Simulation summary

Calculations on intermetallic KHg₄Bi₃ (space group P4/mmm) (-3% isotropic strain within the (001) plane) with GGA-PBEsol yield an energy relative to the unstrained cell of 8.220 meV/atom and a mean in-plane stress, positive in tension of -1.038 GPa. With PET-OMat-S (machine-learned potential), we obtain for In₂B₂Al₃As₇ (space group R3m) (-1% isotropic strain within the (0001) plane) an energy relative to the unstrained cell of 1.747 meV/atom and a mean in-plane stress, positive in tension of -1.286 GPa. Calculations on BiS2 (space group C2/m) (-0.8% uniaxial strain along [001]) with r²SCAN+D3(BJ) yield an energy relative to the unstrained cell of 0.262 meV/atom and a uniaxial stress, positive in tension of -0.367 GPa. Calculations on L10 CoPt (space group P4/mmm) (+0.5% uniaxial strain along [001]) with EAM (force field) yield an energy relative to the unstrained cell of 0.088 meV/atom and a uniaxial stress, positive in tension of 0.444 GPa. Calculations on intermetallic Mo₆Al₇ (space group R-3m) (under uniaxial strain of -1% in the [0001] direction) with PET-OMAD-S (machine-learned potential) yield an energy relative to the unstrained cell of 1.553 meV/atom and a uniaxial stress, positive in tension of -3.353 GPa. With SevenNet-0+D3(BJ) (machine-learned potential), we obtain for Gd3NbO7 (space group C2221) (+4.5% shear strain between [010] and [100]) an energy relative to the unstrained cell of 5.190 meV/atom and a shear stress of 2.675 GPa. Calculations on intermetallic V₂MoSn (space group Ama2) (+1.5% isotropic strain within the (010) plane) with r²SCAN yield an energy relative to the unstrained cell of 6.238 meV/atom and a mean in-plane stress, positive in tension of 4.306 GPa. Calculations on InSiS3 (space group P-31m) (+3% uniaxial strain along [1-100]) with rev-vdW-DF2 yield an energy relative to the unstrained cell of 5.703 meV/atom and a uniaxial stress, positive in tension of 2.721 GPa. Calculations on intermetallic TiAu₄ (space group I4/m) (+2% isotropic strain within the (001) plane) with HSEsol yield an energy relative to the unstrained cell of 2.258 meV/atom and a mean in-plane stress, positive in tension of 1.366 GPa. Calculations on Ag₂SnSbSe₄ (space group P2/m) (-3.6% isotropic strain within the (001) plane) with PET-MAD-S 1.6 (machine-learned potential) yield an energy relative to the unstrained cell of 15.09 meV/atom and a mean in-plane stress, positive in tension of -2.981 GPa. With GGA-PBEsol, we obtain for triclinic Mg₂V₂O₇ (-1.5% isotropic strain within the (001) plane) an energy relative to the unstrained cell of 2.953 meV/atom and a mean in-plane stress, positive in tension of -2.676 GPa. With MACE-MPA-0 (machine-learned potential), we obtain for vanadium ruthenium germanide (V₅RuGe₂) (space group P-4m2) (under uniaxial strain of -0.8% in the [100] direction) an energy relative to the unstrained cell of 0.632 meV/atom and a uniaxial stress, positive in tension of -1.914 GPa. With MACE-MPA-0 (machine-learned potential), we obtain for barium gallium germanide (Ba₃Ga₂Ge₂) (space group Immm) (+2.4% isotropic strain within the (001) plane) an energy relative to the unstrained cell of 7.123 meV/atom and a mean in-plane stress, positive in tension of 1.468 GPa. With PET-OMat-S (machine-learned potential), we obtain for WZ InP (-0.8% isotropic strain within the (10-10) plane) an energy relative to the unstrained cell of 1.176 meV/atom and a mean in-plane stress, positive in tension of -0.916 GPa. With PET-MAD-S 1.6 (machine-learned potential), we obtain for Cd₂Zn₄STe₂Se₃ (space group Cm) (-1% isotropic strain within the (001) plane) an energy relative to the unstrained cell of 1.717 meV/atom and a mean in-plane stress, positive in tension of -1.070 GPa. With GFN1-xTB (tight binding), we obtain for ZrSeS (space group P-4m2) (under uniaxial strain of +1% in the [100] direction) an energy relative to the unstrained cell of 0.263 meV/atom and a uniaxial stress, positive in tension of 0.353 GPa. Calculations on ordered Ge₀.₇₅Si₀.₂₅ (space group P2₁/m) ((001) plane strained biaxially by +2%, remaining dimensions unchanged) with r²SCAN yield an energy relative to the unstrained cell of 10.28 meV/atom and a mean in-plane stress, positive in tension of 3.740 GPa. Calculations on tantalum chromium aluminum carbide (Ta₂Cr₂AlC₃) (space group P6₃/mmc) (-1% isotropic strain within the (0001) plane) with PET-OMat-S (machine-learned potential) yield an energy relative to the unstrained cell of 3.460 meV/atom and a mean in-plane stress, positive in tension of -4.831 GPa. With MACE-MPA-0 (machine-learned potential), we obtain for intermetallic NiIn₄Ag (space group P4/mmm) (+1% isotropic strain within the (001) plane) an energy relative to the unstrained cell of 0.911 meV/atom and a mean in-plane stress, positive in tension of 0.674 GPa. Calculations on iridium gold sulfide (IrAuS₄) (space group P2/m) (+2.25% isotropic strain within the (001) plane) with MACE-MPA-0 (machine-learned potential) yield an energy relative to the unstrained cell of 9.448 meV/atom and a mean in-plane stress, positive in tension of 3.338 GPa. Calculations on Nb₇Ni₆ mu phase (+2% strain along [1-100], no Poisson relaxation) with PET-OMAD-S (machine-learned potential) yield an energy relative to the unstrained cell of 4.591 meV/atom and a uniaxial stress, positive in tension of 5.117 GPa. Calculations on Ga₆AlN₂As₅ (space group Cm) (under uniaxial strain of -1.2% in the [010] direction) with r²SCAN yield an energy relative to the unstrained cell of 1.201 meV/atom and a uniaxial stress, positive in tension of -1.712 GPa. Calculations on C18H14O2Se2 (space group P-1) (+1.5% biaxial strain in the (010) plane, other dimensions held) with r²SCAN+D3(BJ) yield an energy relative to the unstrained cell of 0.306 meV/atom and a mean in-plane stress, positive in tension of 0.289 GPa. Calculations on BaZnO2 (space group P3121) (-2.4% biaxial strain in the (10-10) plane, other dimensions held) with rigid-ion Morse (force field) yield an energy relative to the unstrained cell of 10.80 meV/atom and a mean in-plane stress, positive in tension of -4.443 GPa.